First-principles data

formula, theory, remark, result
"BeTe(110) deposited on AlInAs2(100) [zincblende (110)], fit 2", HSE06, not checked against measurements, valence band offset (BeTe relative to AlInAs2) -0.17 eV; conduction band offset (BeTe relative to AlInAs2) 0.80 eV
BaHfN2(001) deposited on Te2SO7(010), r2SCAN+rVV10 with HSE06 band edges, -, valence band offset (BaHfN2 relative to Te2SO7) 2.13 eV; conduction band offset (BaHfN2 relative to Te2SO7) -0.55 eV
"BeTe(100) deposited on MgGeP2(001), fit 2", HSE06, not checked against measurements, valence band offset (BeTe relative to MgGeP2) 0.77 eV; conduction band offset (BeTe relative to MgGeP2) 1.06 eV
Pnnm FeP2(101) on I4mm Pb2ZrTiO6(110) [perovskite (100)], r2SCAN+rVV10 with HSE06 band edges, -, valence band offset (FeP2 relative to Pb2ZrTiO6) 1.45 eV
Ge(111) deposited on V2O5(001), r2SCAN+rVV10 with HSE06 band edges, -, valence band offset (Ge relative to V2O5) 2.57 eV; conduction band offset (Ge relative to V2O5) 0.40 eV
Bi2S3(100) deposited on AlAs(110), r2SCAN+rVV10 with HSE06 band edges, -, valence band offset (Bi2S3 relative to AlAs) -1.17 eV
CdAs2(100) deposited on cubic GaN(110), r2SCAN+rVV10 with HSE06 band edges, -, valence band offset (CdAs2 relative to GaN) 1.81 eV; conduction band offset (CdAs2 relative to GaN) -0.28 eV
"AgAlTe2(110) deposited on AgGaTe2(110), fit 4", r2SCAN+rVV10 with dielectric-dependent hybrid r2SCAN band edges, this method missed its lab check, valence band offset (AgAlTe2 relative to AgGaTe2) -0.52 eV; conduction band offset (AgAlTe2 relative to AgGaTe2) 0.61 eV
CuGaSe2(110) deposited on ZnSnP2(110), r2SCAN+rVV10, not checked against measurements, valence band offset (CuGaSe2 relative to ZnSnP2) 0.31 eV; conduction band offset (CuGaSe2 relative to ZnSnP2) -0.40 eV
PdS(110) deposited on TlCl(110), r2SCAN+rVV10 with HSE06 band edges, -, valence band offset (PdS relative to TlCl) -0.14 eV; conduction band offset (PdS relative to TlCl) -1.53 eV
P42/nmc HfO2(001) on P21/c TaON(100), r2SCAN+rVV10 with HSE06 band edges, -, valence band offset (HfO2 relative to TaON) -1.79 eV; conduction band offset (HfO2 relative to TaON) 1.44 eV
SiO2(101) (I-42d) deposited on TeO2(101), r2SCAN+rVV10 with HSE06 band edges, -, valence band offset (SiO2 relative to TeO2) -2.28 eV; conduction band offset (SiO2 relative to TeO2) 1.42 eV
Y2Si2O7(010) deposited on GdNbO4(110), r2SCAN+rVV10 with HSE06 band edges, 4f levels left out, valence band offset (Y2Si2O7 relative to GdNbO4) 0.01 eV; conduction band offset (Y2Si2O7 relative to GdNbO4) 1.44 eV
SrBi2Ta2O9(110) deposited on WS2(0001), r2SCAN+rVV10 with HSE06 band edges, -, valence band offset (SrBi2Ta2O9 relative to WS2) -1.68 eV; conduction band offset (SrBi2Ta2O9 relative to WS2) 0.55 eV
C2/c Lu2SiO5(11-1) on F-43m InSb(111)A, r2SCAN+rVV10 with HSE06 band edges, -, valence band offset (Lu2SiO5 relative to InSb) -4.07 eV; conduction band offset (Lu2SiO5 relative to InSb) 2.36 eV
"CuAlTe2(001) deposited on ZnTe(100), fit 2", r2SCAN+rVV10, not checked against measurements, valence band offset (CuAlTe2 relative to ZnTe) 0.43 eV; conduction band offset (CuAlTe2 relative to ZnTe) 0.41 eV